{"formula": "a-In-Ga-O (cation ratio In:Ga = 1:5)", "case": "Ga atom (bonded to 5 O; to 6 O without the defect; 2.85 Å from the defect) at an O vacancy holding two H (charge +2; as one H on metal and a hydroxyl; the missing O was bonded to 1 In and 2 Ga; nearest metals Ga at 1.8 Å, Ga at 1.9 Å, In at 2.3 Å, Ga at 3.1 Å and Ga at 3.3 Å)", "xc": "HSE06 on r²SCAN geometries", "remark": "such values missed their lab check; a learned potential made the glass", "⁷¹Ga NMR quadrupolar coupling parameter C_Q [MHz]": 31.3}
{"formula": "a-Ga-Zn-O (cation ratio Ga:Zn = 5:1)", "case": "Ga atom (bonded to 4 O at 1.82 to 1.88 Å) (the lower in coupling of 2 such), defect-free, quenched sample 3", "xc": "r²SCAN with semicore states", "remark": "such values missed their lab check; a learned potential made the glass", "⁷¹Ga NMR quadrupolar coupling parameter C_Q [MHz]": -22.7}